First-principles data

Within transition-state theory on rev-vdW-DF2//r2SCAN+rVV10, the etch step (*O)SiCl3 + HF(g) → *OH + SiCl3F(g) (HF breaking the last Si-O back bond; once the site has reacted with 2 HCl) on hydroxylated α-cristobalite SiO2(101) (4.9 OH/nm², single silanols) (1.63 nm² cell) (remark: r2SCAN+rVV10 missed its lab check on barriers) is found to have a log10 of the elementary-step rate per free surface site in s⁻¹ from the gas at p = 1 Torr and T = 25 °C of -12.7, a log10 of the elementary-step rate per free surface site in s⁻¹ from the gas at p = 1 Torr and T = 250 °C of -6.3, a log10 of the elementary-step rate per free surface site in s⁻¹ from the gas at p = 1 Torr and T = 600 °C of -2.9, a log10 of the rate constant in s⁻¹ for reaction from the adsorbed state at 25 °C of -12.3, a log10 of the rate constant in s⁻¹ for reaction from the adsorbed state at 250 °C of -1.5 and a log10 of the rate constant in s⁻¹ for reaction from the adsorbed state at 600 °C of 4.3.
The reaction Ga(CH3)3(g) + H* → Ga(CH3)2* + CH4(g) (exchange with a surface group; the two bonds swap partners) at a surface Ge atom on hydrogen-covered germanium (001) 2×1 surface (2.56 nm² cell) was studied in transition-state theory on HSE06-D3(BJ)//r2SCAN+rVV10 (remark: not checked against measurements), where its common logarithm of the barrier-crossing frequency per free site, in s⁻¹, from the gas at 1 Torr and 300 °C equals -2.7, its common logarithm of the barrier-crossing frequency per free site, in s⁻¹, from the gas at 1 Torr and 400 °C equals -2.1, its common logarithm of the barrier-crossing frequency per free site, in s⁻¹, from the gas at 1 Torr and 500 °C equals -1.7, its log10 of the rate constant in s⁻¹ from the adsorbed state at 300 °C equals 3.9, its log10 of the rate constant in s⁻¹ from the adsorbed state at 400 °C equals 5.1 and its log10 of the rate constant in s⁻¹ from the adsorbed state at 500 °C equals 6.0.